Computed values

At the r2SCAN level, ReAsO<sub>6</sub> (R-3) shows a ρ of 6.92 g/cm^3, an energy relative to competing phases of 100 meV per atom and a cohesive energy of 4.78 eV/atom.
According to r2SCAN, Sr2CoH4 (I4/mmm) has a formation energy of -0.43 eV/atom.